DFT results

compound; symmetry; system; functional; result
rhombohedral CoPt4(10-11); R-3m, no. 166; film 7.1 angstroms in thickness; GGA-PBEsol; "N(E) within ~0.2 eV of EF 1.484 states/eV per atom; spin polarization around the Fermi energy -17.07 %; max. atomic spin moment ms 2.007 Bohr magnetons"
trigonal WCoNi2Si5(11-20); P3m1, no. 156; film 7.5 angstroms in thickness; GGA-PBEsol; surface energy γ 2.06 J/m^2